{"formula": "TaSbO5", "sg": "Pm", "xc": "BLYP", "remark": "doubtful", "volume [Å3/atom]": 14.9}
{"formula": "Na₄TlCl₄Br", "sg": "C2/m, no. 12", "xc": "PBEsol", "volume [Å3/atom]": 24.6}